CuPd(110) on Si3N4(10−10) (β-silicon nitride structure) / r²SCAN+rVV10 (remark: this method failed its lab check) / work of separation: 2.49 J/m² / work of adhesion (lesser of the work of separation and twice the metal surface energy): 2.49 J/m² / equilibrium contact angle: 74 °
Pt(111) on PbWO4(101) (scheelite structure) / r²SCAN+rVV10 (remark: this method failed a lab check: a work of adhesion's change between two substrates) / work of separation: 0.74 J/m² / work of adhesion (lesser of the work of separation and twice the metal surface energy): 0.74 J/m² / equilibrium contact angle: 130 °
Au(001) coating on PdCoO$_2$(01−12) (delafossite type) / r²SCAN+rVV10 / work of separation: 1.56 J/m² / work of adhesion (lesser of the work of separation and twice the metal surface energy): 1.56 J/m² / equilibrium contact angle: 83 ° / interfacial distance: 1.95 Å
P41212 SiO2(001) on Fd-3m C(100) / r²SCAN+rVV10 / work of separation: 3.28 J/m² / d$_{min}$ (film–substrate): 1.40 Å / potential step due to the interface dipole: 1.15 eV
Lu$_2$WO$_6$(100) deposited on BaO$_2$(001) / r²SCAN+rVV10 / work of separation: 1.00 J/m² / d$_{min}$ (film–substrate): 2.16 Å / potential step due to the interface dipole: 1.09 eV
YPd$_3$(100) deposited on CaS(100) / r²SCAN+rVV10 (remark: this method failed a lab check: work of separation) / work of separation: 1.49 J/m²
Ti$_3$Al(0001) deposited on BaCu$_2$O$_2$(100) / r²SCAN+rVV10 (remark: this method failed a lab check: work of separation) / work of separation: 3.01 J/m²
W$_2$C(111) deposited on HfSiS(001) / r²SCAN+rVV10 / work of separation: 2.09 J/m² / d$_{min}$ (film–substrate): 2.40 Å / work function of W$_2$C minus that of HfSiS: -0.31 eV
Sr(10-10) deposited on Te$_2$SO$_7$(010) / r²SCAN+rVV10 (remark: this method failed a lab check: work of separation) / work of separation: 3.37 J/m²
Sr(001) on B-ended ZrB2(0001) (aluminium diboride structure) / r²SCAN+rVV10 / work of separation: 3.16 J/m² / work of adhesion (lesser of the work of separation and twice the metal surface energy): 0.84 J/m² / equilibrium contact angle: 0 ° / interfacial distance: 2.18 Å
B$_6$As(10-11) deposited on NiSi$_3$P$_4$(102) / r²SCAN+rVV10 / work of separation: 3.09 J/m² / d$_{min}$ (film–substrate): 1.97 Å / potential step due to the interface dipole: 0.43 eV
I41/amd Mo2N(001) on Ibam SiSe2(010) / r²SCAN+rVV10 (remark: this method failed a lab check: work of separation) / work of separation: 1.59 J/m²
zinc-blende BN(100) deposited on Li$_3$TaO$_4$(001) / r²SCAN+rVV10 / work of separation: 1.96 J/m² / d$_{min}$ (film–substrate): 1.39 Å / potential step due to the interface dipole: 1.59 eV
ZnSiO$_3$(110) deposited on KF(100) / r²SCAN+rVV10 / work of separation: 0.53 J/m² / d$_{min}$ (film–substrate): 1.93 Å / potential step due to the interface dipole: 2.48 eV
P21/c ZnAs2(100) on P-3m1 Sm2O2Se(01-11) / r²SCAN+rVV10 / work of separation: 0.53 J/m² / d$_{min}$ (film–substrate): 2.05 Å / potential step due to the interface dipole: 0.73 eV
Ru(0001) deposited on Sr$_3$GeO(100) / r²SCAN+rVV10 (remark: this method failed a lab check: work of separation) / work of separation: 1.76 J/m²
Pd(111) on LaGaO3(100) (orthorhombic perovskite structure) / r²SCAN+rVV10 (remark: this method failed a lab check: a work of adhesion's change between two substrates) / work of separation: 1.42 J/m² / work of adhesion (lesser of the work of separation and twice the metal surface energy): 1.42 J/m² / equilibrium contact angle: 104 °
Cu(001) coating on Si$_2$N$_2$O(010) (sinoite type) / r²SCAN+rVV10 (remark: this method failed its lab check) / work of separation: 1.84 J/m² / work of adhesion (lesser of the work of separation and twice the metal surface energy): 1.84 J/m² / equilibrium contact angle: 95 °
Ti(0001) coating on YF$_3$(010) (β-YF3 type) / r²SCAN+rVV10 (remark: this method failed a lab check: a work of adhesion's change between two substrates) / work of separation: 0.94 J/m² / work of adhesion (lesser of the work of separation and twice the metal surface energy): 0.94 J/m² / equilibrium contact angle: 127 °
AlInN$_2$(010) [wurtzite (10-10)] deposited on CdP$_2$(100) / r²SCAN+rVV10 / work of separation: 1.48 J/m² / d$_{min}$ (film–substrate): 2.23 Å / potential step due to the interface dipole: -0.02 eV
Mo(111) deposited on hexagonal Co(0001) / r²SCAN+rVV10 / work of separation: 3.98 J/m² / d$_{min}$ (film–substrate): 2.47 Å / work function of Mo minus that of Co: -1.07 eV
Ni$_3$Sn$_4$(001) deposited on Ni$_2$In$_3$(0001) / r²SCAN+rVV10 / work of separation: 1.79 J/m² / d$_{min}$ (film–substrate): 2.42 Å / work function of Ni$_3$Sn$_4$ minus that of Ni$_2$In$_3$: 0.07 eV
Zr(0001) deposited on CaSc$_2$O$_4$(100) / r²SCAN+rVV10 (remark: this method failed a lab check: work of separation) / work of separation: 1.64 J/m²
Fm-3m DyH2(111) on Fm-3m HfO2(111) / r²SCAN+rVV10 (remark: this method failed a lab check: work of separation) / work of separation: 2.02 J/m²
RbMnF$_3$(100) deposited on ZnSnAs$_2$(100) / r²SCAN+rVV10 / work of separation: 0.63 J/m² / d$_{min}$ (film–substrate): 2.11 Å / potential step due to the interface dipole: 0.33 eV
HoN(100) deposited on cubic LaAlO$_3$(100) / r²SCAN+rVV10 / work of separation: 1.40 J/m² / d$_{min}$ (film–substrate): 1.98 Å / potential step due to the interface dipole: -0.23 eV
RbPrSe$_2$(10-14) deposited on RuSb$_2$(110) / r²SCAN+rVV10 / work of separation: 0.46 J/m² / d$_{min}$ (film–substrate): 2.70 Å / potential step due to the interface dipole: -1.14 eV
Fm-3m TaN(100) on Imm2 Cu2SnTe3(010) / r²SCAN+rVV10 / work of separation: 0.93 J/m² / d$_{min}$ (film–substrate): 2.83 Å / work function of TaN minus that of Cu$_2$SnTe$_3$: -1.60 eV
Ru(0001) on LaAlO3(11−20) (rhombohedral perovskite structure) / r²SCAN+rVV10 (remark: this method failed a lab check: a work of adhesion's change between two substrates) / work of separation: 1.47 J/m² / work of adhesion (lesser of the work of separation and twice the metal surface energy): 1.47 J/m² / equilibrium contact angle: 123 °
R32 Ni3Se2(01-12) on Pbcn Mo2C(010) / r²SCAN+rVV10 / work of separation: 2.84 J/m² / d$_{min}$ (film–substrate): 1.86 Å / work function of Ni$_3$Se$_2$ minus that of Mo$_2$C: 0.68 eV
KHoS$_2$(0001) deposited on BaCl$_2$(001) / r²SCAN+rVV10 / work of separation: 0.54 J/m² / d$_{min}$ (film–substrate): 2.84 Å / potential step due to the interface dipole: -1.96 eV
hexagonal MoS$_2$(0001) deposited on Ba$_2$BiSbO$_6$(0001) / r²SCAN+rVV10 / work of separation: 0.30 J/m² / d$_{min}$ (film–substrate): 3.20 Å / potential step due to the interface dipole: 0.90 eV